PET-OMAD-S (machine-learned potential) run on Li2CaPbCl6 in R3 finished: mean atomic volume = 23 Å^3/atom